C$_{3}$SiTiV (space group P3m1) (under an applied pressure of 6 GPa) was studied in GGA-PBEsol (remark: without LO-TO splitting), where its top zone-centre optical mode equals 812 cm^-1.